{"formula": "Y2NbCu6", "sg": "P6/mmm", "xc": "GGA-PBEsol", "remark": "without LO-TO splitting", "ω_max(Γ) [cm⁻¹]": 254}
{"formula": "Ni8Pt2Co", "sg": "C2/m, No. 12", "xc": "rMS-RPBEl", "net spin moment [μ_B/atom]": 0.7}